Simulation summary

ωB97M-V//ωB97X-D3(BJ) run on the gas-phase dissociative electron attachment e⁻ + YCl2(NEt2) → YCl(NEt2)⁻ (rearranged) + Cl (remark: not checked against measurements) finished: thermodynamic threshold energy at 0 K = 4.45 eV
r2SCAN+rVV10 run on clean bixbyite In2O3(111) surface, Cl atom (bonded to 2 In of the surface) of reacted BCl3 (split into BCl2 (on O) and Cl (on In)), adsorbate coverage of 0.56 per nm² (remark: other products may be lower) finished: shortest Cl–In bond length to the surface = 2.64 Å, length of the longest bond from chlorine to surface indium = 2.81 Å, z coordinate relative to the highest non-hydrogen atom of the slab without adsorbate = 0.8 Å
DD-r2SCAN + one-dimensional multiphonon theory with HSE06 coupling run on HfZrO4 (#7), defect pair of a vacant O site and Si incorporated on the Hf sublattice, O site, CN = 2 Hf + 1 Zr, ⟨d⟩ = 2.11 Å, M = 1 μB (q = +1) and 0 μB (q = 0), metastable geometry for q = +1 (remark: it has rearranged away from the named sites; one charge is never the lowest (negative U); the host also self-traps holes; such values missed their lab check badly, and real capture can be far faster) finished: direct non-radiative multiphonon capture cross-section for holes at 300 K, defect initially in charge state 0 = 3.5e-22 cm²
r2SCAN with a full core hole run on amorphous In-Ga oxide (In:Ga = 1:2), O atom (neighbours Ga at 1.90 Å (which has 5 O), Ga at 1.91 Å (5 O), In at 2.15 Å (5 O)), defect-free, quenched sample 5, 1 eV broadening, energy scale calibrated to ZnO's measured peak (remark: not checked against measurements; a learned potential made the glass) finished: maximum cross-section σ_max of the 1st of 3 O K-edge absorption peaks = 1.05 Mb, oxygen K-edge photoabsorption cross section at peak 2 of 3 = 0.63 Mb, O K-edge absorption cross section at the 3rd of 3 peaks = 0.95 Mb
r2SCAN meta-GGA run on pristine (100)-oriented Si0.5Ge0.5 surface with p(2×2)-ordered asymmetric dimers, one impact of a neutral 15 eV Ar atom, incident along the normal, aimed at a point 0.1 Å from the highest Si atom, on a line that passes 0.10 Å from Si 0.9 Å below the top and 1.97 Å from Ge 3.1 Å below the top, slab at 0 K (remark: not checked against measurements; not converged with the k-mesh; one trajectory, not a mean) finished: E_final − E_initial (relaxed slab + outgoing species at rest vs. untouched slab + free projectile) = 2.09 eV
ωB97X-D3(BJ) run on the gas-phase protolysis SiHCl2F + HF → SiHClF2 + HCl finished: d(Si–F) of the new bond in the first product = 1.58 Å, MBO of the newly formed Si–F bond in product 1 = 1.15, q_Si (Hirshfeld, product 1) = 0.52 e, H–Cl internuclear separation for the new bond in the second-listed product = 1.28 Å, H–Cl Mayer bond order in the second product (new bond) = 0.99
rev-vdW-DF2//r2SCAN+rVV10 run on fluorine-passivated β-Ga2O3(010) with 11.6 fluorine atoms per nm², ligand transfer F* + SiBr4 → Br* + SiFBr3, which hands Br to a top Ga atom (originally bonded to 3 F and 2 O), surface area of 1.37 nm² per cell (remark: r2SCAN+rVV10 missed its lab check on barriers; the saddle covers only part of the step; the surface is metastable, as it has a lower form) finished: transition-state energy relative to the separated reactants = -0.01 eV
r2SCAN on HSE06 geometries run on wurtzite AlN (#186), defect pair of Ti incorporated on the Al sublattice and O incorporated on the N sublattice, charge +1, spin 1/2, about Cs symmetry, nucleus: O with 3 Al at 1.90 to 1.93 Å and 1 Ti at 2.10 Å, part of the defect, 2.1 Å from the atom with the most spin finished: ¹⁷O C_Q = 1.25 MHz, N↑ − N↓ in the atom's Voronoi cell = 0.036 electrons
PBEsol on HSE06 geometries run on diamond cubic Si, defect pair of N in an interstitial position and S at a substitutional site, charge 0, spin 1/2, about Cs symmetry, nucleus: Si with 4 Si at 2.36 to 2.37 Å, 5.91 Å from the atom with the most spin, mean of 2 alike (remark: the cell is far too small for this state; the isotropic part lacks core polarization) finished: isotropic HFCC of ²⁹Si = -20.6 MHz, anisotropic HF interaction constant b for ²⁹Si (defined by A∥ = a + 2b) = -0.48 MHz
r2SCAN with a full core hole run on amorphous In-Zn oxide (In:Zn = 5:1), O atom (neighbours In at 2.11 Å (which has 5 O), In at 2.12 Å (5 O), In at 2.23 Å (6 O), In at 2.27 Å (6 O); 3.8 Å from the defect) at an O vacancy (charge +2; the missing O was bonded to 3 In; nearest metals In at 1.9 Å, In at 2.1 Å, In at 3.0 Å, In at 3.6 Å and In at 3.7 Å), 1 eV broadening, energy scale calibrated to ZnO's measured peak (remark: not checked against measurements; a learned potential made the glass; includes a lasting rearrangement of the glass) finished: maximum cross-section σ_max of the 1st of 3 O K-edge absorption peaks = 1.07 Mb, oxygen K-edge photoabsorption cross section at peak 2 of 3 = 0.73 Mb, O K-edge absorption cross section at the 3rd of 3 peaks = 0.43 Mb
rev-vdW-DF2 run on bare tetragonal SrTiO3(001), SrO-ended, ordered monolayer of the amine C18H39N (R-NH2 → RNH2*, R = octadecyl), grafting density 3.3 molecules/nm², 1 per simulation cell (remark: not checked against measurements) finished: average reaction energy per adsorbate (uncoated surface and gas as reference, negative = favourable) = -2.18 eV, reaction energy per unit area relative to the uncoated surface and gas-phase molecules (negative = favorable) = -7.2 eV/nm²
HSE06 hybrid DFT run on baddeleyite (ZrO2), defect pair of Hf incorporated on the Zr sublattice and Ga incorporated on the Zr sublattice, charge 0, spin 1/2, about C1 symmetry, nucleus: O with 3 Zr at 2.03 to 2.18 Å, 2.93 Å from the atom with the most spin (remark: a lower, rearranged state exists) finished: isotropic hyperfine interaction with the oxygen-17 nucleus = -4.05 MHz, anisotropic ¹⁷O hyperfine coupling constant b (A∥ = a + 2b) = -4.38 MHz, ¹⁷O C_Q = -0.96 MHz, η_EFG = 0.57, N↑ − N↓ in the atom's Voronoi cell = 0.024 electrons, atomic s spin population ρ_s (PAW sphere) = 0.001 electrons
CCSD(T)//ωB97X-D3(BJ) run on gas-phase dissociative ionization e⁻ + CoCl2(OMe2) → CoCl2 + Me2O⁺ + 2 e⁻ (remark: not checked against measurements) finished: thermodynamic threshold energy at 0 K = 10.91 eV
harmonic transition-state theory on optB88-vdW//rev-vdW-DF2 run on Al(C2H5)Cl* dissociation to Al(C2H5)* + Cl* on the RuAl(110) surface exposing both Al and Ru (remark: the same calculation in rev-vdW-DF2 missed its lab check on barriers) finished: decadic logarithm of the forward rate coefficient in s⁻¹ at 200 °C = 11.4, decadic logarithm of the forward rate coefficient in s⁻¹ at 300 °C = 11.7, decadic logarithm of the forward rate coefficient in s⁻¹ at 400 °C = 12.0, log10(k_rev/s⁻¹) at 300 °C, per site at unit coverages = 11.6
HSE06 on r2SCAN geometries run on amorphous Ga-Zn mixed oxide with a molar Ga-to-Zn ratio of 1:5, O atom (bonded to 4 Zn; 3.72 Å from the defect) at interstitial H (charge +1; as a hydroxyl; nearest metals Zn at 2.4 Å, Ga at 2.5 Å, Zn at 2.6 Å, Zn at 2.6 Å and Zn at 2.8 Å) (remark: such values missed their lab check; a learned potential made the glass; includes a lasting rearrangement of the glass; the sign means little, as η is near 1) finished: nuclear quadrupole coupling constant C_Q of ¹⁷O = 3.31 MHz
DFT (PBEsol) run on Zr hopping along the coincidence-site interface of Cu(111) with Si-terminated cubic 3C-SiC(111), 13:9 coincidence cell, rotation angle 13.9°, SiC strained by -1.4% and -1.4% (remark: the same calculation in r2SCAN missed its lab check; an idealized interface; may depend on the cell's width) finished: segregation energy referenced to the solute's lowest-energy site in bulk Cu (negative values favor segregation) = -1.01 eV
PBEsol ΔSCF on r2SCAN+rVV10 geometries run on pristine Rh(111), C atom (bonded to 3 H and Pt; one of 2 alike) of intact adsorbed Pt(MeCp)Me3, adsorbate coverage of 1.01 per nm² (remark: its lab check passed, but had no case like this; partly dissociated, with a bond stretched by over 18%) finished: C 1s BE (vs. E_F, one-point calibration to experiment) = 283.26 eV
optB88-vdW on rev-vdW-DF2 geometries run on bare (001)-oriented monoclinic WO3 surface, ordered monolayer of the phosphonic acid C7H9O3P (R-PO(OH)2 → RPO3H* + H*, R = benzyl, H* on a surface anion), grafting density 3.69 molecules/nm², 2 per simulation cell (remark: this kind of calculation missed its lab check; such changes were mostly too negative; protons moved, so the layer isn't quite the equation's product) finished: change in work function after coating, taken as the vacuum-level step with band bending neglected = -1.81 eV
ωB97M-V/C-PCM//B3LYP-D4 run on aqueous reaction SiF3-CH3 + H2O (Si–C cleavage, low-k organosilicate cluster model), microsolvated with 1 extra H2O, in neat H2O, associative (via adduct) (remark: this method missed its lab check; the change with temperature is unreliable) finished: log10 k (Eyring, per bond, k in s⁻¹, 80 °C, pure water) = -13.8, log10 k (Eyring, per bond, k in s⁻¹, 160 °C, pure water) = -10.3
r2SCAN meta-GGA run on Nb segregant at the Ta-terminated Rh(111)/WC-type TaN(0001) coincidence interface, solute on the most open Rh site, one per 1.00 nm², 16:13 cell match, 13.9° rotation, TaN strain 1.5% and 1.5% (remark: not checked against measurements; an idealized interface, with no sites tried inside the TaN) finished: segregation energy relative to a substitutional site in bulk Rh (negative = favorable segregation) = 1.33 eV
r2SCAN meta-GGA run on Si dangling bond (backed by two Si and one O) with added Br near the interface of SiO2 on Si0.75Ge0.25(001) strained to Si, z = 0.8 Å into Si0.75Ge0.25, with z = 0 at interface 2 (remark: one site in one model; shallow levels aren't counted; a lower structure may be missing) finished: stable charge state for E_F from E_V to E_C in Si0.75Ge0.25 = 0.00 e
HSE06 on r2SCAN geometries run on amorphous Ga-Zn mixed oxide with a molar Ga-to-Zn ratio of 5:1, Ga atom (bonded to 4 O at 1.81 to 1.88 Å) (the 3rd highest in coupling of 3 such), non-defective cell, melt-quench realization 5 (remark: such values missed their lab check; a learned potential made the glass) finished: ⁷¹Ga quadrupole coupling C_Q (eQV_zz/h) = 16.6 MHz
r2SCAN meta-GGA run on amorphous Ga-Zn mixed oxide with a molar Ga-to-Zn ratio of 2:1, O atom (bonded to 3 Ga; 2.20 Å from the defect) at an O vacancy holding two H (charge +2; as one H on metal and a hydroxyl; the missing O was bonded to 2 Ga and 1 Zn; nearest metals Zn at 1.7 Å, Ga at 1.8 Å, Ga at 3.1 Å, Ga at 3.3 Å and Ga at 3.3 Å) (remark: not checked against measurements; a learned potential made the glass; includes a lasting rearrangement of the glass; without the cell's charged background, about 0.2 eV higher per unit of positive charge; with the core hole its sign may differ) finished: initial-state chemical shift of the O 1s binding energy from its mean in the defect-free film = 0.60 eV, ΔE_B(O 1s, initial state) with respect to the same site in the defect-free cell = 0.27 eV
HSE06 hybrid DFT run on Si2N2O (Cmc21), B on Si's site next to a vacancy of O, in its lowest form at each charge (remark: not checked against measurements) finished: relaxation volume ΔV_rel of the +1 charge state, Fermi energy at the valence band edge = -3.5 Å³, defect relaxation volume in charge state +1 at E_F = E_CBM = 5.8 Å³, linear strain dependence of the formation energy under in-plane biaxial tension on (001), defect charge +1, Fermi level pinned at the valence band edge = 17 meV/%, linear coefficient of E_f(ε) for uniaxial stress in the [100] direction, ε > 0 in tension, charge state +1, ε_F at the VBM = 16 meV/%